Simulation summary

We ran r²SCAN+rVV10 shifted to the HSE06 gap on Rb3NaTh3S8 [R-3m, No. 166] and found that its onset of direct absorption at 1 per μm is 3.36 eV, its calculated onset above band gap is 0.26 eV, its onset of direct absorption at 10 per μm is 3.73 eV, its direct absorption at 589 nm is 0.00 per μm and its efficiency of an ideal solar cell 0.5 μm thick by direct absorption is 1.8 %.